- ordered Sn0.5Si0.5O2 (P-42_1m), Ga on the Sn site (Ga_Sn), sublattice concentration 1/4: PBE computed widest gap near the Fermi level 2.430 eV, computed gap between filled and empty levels 0.000 eV
- 4H-germanium(0001) surface, H-passivated thin film, t = 13.4 Å: LDA electron affinity 3.44 eV
- ordered Al0.25Ga0.75P (P-43m), Sn on the Ga site (Sn_Ga), sublattice concentration 1/12: r²SCAN+rVV10 substitution energy 2.08 eV
- S2 Se4 W3, nanosheet: r²SCAN formation energy -0.70 eV/atom
- K3 Nb1 O9 Ta2 (P4/mmm), neutral K vacancy (V_K) (site 2 of 2), 30-atom host supercell: PBEsol computed widest gap near the Fermi level 1.518 eV, computed gap between filled and empty levels 0.000 eV
- Hf1 S4 Sn1 (P2/m): LDA (remark: doubtful: it includes the strain energy of another functional's geometry) energy of mixing from HfS2 and SnS2 in the P-3m1 structure 68.88 meV/atom
- Bi1 Sb1 Se1 Te2 (P2/m), nanosheet, 2 ML: PBE+D3(BJ) computed smallest direct gap 0.478 eV
- Hf2ZrC3 (P-3m1), (10-10) surface, 5.7 Å film: optB88-vdW (remark: doubtful: it includes the strain energy of another functional's geometry) surface energy 4.02 J/m2
- Al4 Ge1 S10 Si1 (Pmn2_1), neutral S vacancy (V_S) (site 5 of 8), 32-atom host supercell: PBE mean outward shift of the defect site's first shell of neighbours -0.087 Å, largest shift of a host atom 0.495 Å
- D0a TaNi3(100) surface, film thickness 8.4 Å: PBEsol work function 4.93 eV
- Al1 In1 S3 (R3c): PBEsol formation energy -0.81 eV/atom
- K1 O3 Rb1 Sn2 (R-3m): LDA (remark: doubtful) mean electronic relative permittivity 5.816, long-wavelength refractive index (mean over directions) 2.412
- Zn2C (P42/mnm), (001) surface, 4.9 Å film: optB86b-vdW (remark: doubtful: it includes the strain energy of another functional's geometry) surface energy 1.77 J/m2
- silver monochloride (AgCl) (P6_3mc), (10-10) surface, film thickness 14.5 Å: PBE ionization energy 6.36 eV; vs experimental value: AgCl (Fm-3m): ionisation energy = 6 eV (photoemission threshold)
- L11 NiCu (R-3m), (11-20) surface, 3.7 Å film: PBEsol (remark: doubtful) largest spin moment on one atom 0.586 μB
- chalcopyrite silver selenogallate, Zn on the Ag site (Zn_Ag), sublattice concentration 1/8: LDA (remark: doubtful: it includes the strain energy of another functional's geometry) substitution energy 0.19 eV
- Al2 Co1 Ru1 (P4/mmm): SevenNet-0 (machine-learned potential) formation energy -0.68 eV/atom
- Bi5 Si3 (Pm-3m): PET-OMat-S (machine-learned potential) volume 28.2 Å³/atom
- CaIrO3 (Cmcm), neutral O vacancy (5-fold site), 30-atom cell: PBEsol density of states within about 0.4 eV of the Fermi level 0.507 states/eV per atom
- Ta2NbWMo2 (Cmm2), Sn substituting for Nb, 1 in 4: r²SCAN density of states within about 0.4 eV of the Fermi level 0.650 states/eV per atom
- WMo3N4 (P-6m2), neutral N vacancy (next to 6 Mo), 32-atom cell: PBE density of states within about 0.4 eV of the Fermi level 0.413 states/eV per atom
- ordered Mg0.25Zn0.75O (Cmc2_1): MACE-MPA-0 (machine-learned potential) formation energy -1.87 eV/atom
- In4Te2SeS (P3m1), Bi substituting for Te (site 1 of 2), under -1% of biaxial strain in the (0001) plane (on the ordered crystal's own axes), 1 in 8: revPBE+D3(BJ) (remark: doubtful: the moment doesn't fit the electron count, so bands are partly filled on this k-mesh) net spin moment of the cell 0.553 μB, largest spin moment on one atom 0.129 μB
- wurtzite AlAs (P63mc), Sn substituting for Al, 1 in 24: r²SCAN (remark: doubtful: it includes the strain energy of another functional's geometry) substitution energy 2.13 eV
- Mo4 Ta1 Ti1 (Amm2), neutral Mo-on-Ta antisite defect (Mo_Ta), 36-atom host supercell: r²SCAN density of states within about 0.4 eV of the Fermi level 0.667 states/eV per atom
- Cr1 Pt1 Sb2, (10-10) surface slab, ~7 Å thick: LDA net magnetic moment 0.77 μB/atom
- Hf1 Nb1 Si8 Ta6 (Amm2): PBE density of states within about 0.4 eV of the Fermi level 0.431 states/eV per atom, energy of mixing from NbTa3Si4 and HfTa3Si4 in the Pmm2 structure 1.338 meV/atom
- Nb1 Se1 Te1 (P-6m2), neutral O interstitial (O_i), 24-atom cell, μi = μi(pure element): r²SCAN+rVV10 (remark: doubtful: it includes the strain energy of another functional's geometry) formation energy -2.25 eV
- ordered CsBr0.5Cl0.5 (Fm-3m): PBE (remark: doubtful) hole mass (harmonic mean over directions) 1.588 m_e
- Bi2Sb2S3Te3, Pb substituting for Sb (6-fold site) in a sheet, 1 in 4: HSE03 computed widest gap near the Fermi level 1.212 eV, computed gap between filled and empty levels 0.000 eV, largest spin moment on one atom 0.081 μB
- MgZn5O6 (P3m1), Ga substituting for Zn (site 2 of 5), 1 in 15: PBEsol substitution energy -0.24 eV
- Ga2 N1 P1 (P3m1), C on the N site (C_N), dopant: C, 25%: PBEsol lattice constant a 3.452 Å, lattice constant c 5.970 Å, mean distance from the doped site to its 4 nearest neighbours 2.006 Å, change in volume per atom -0.662 %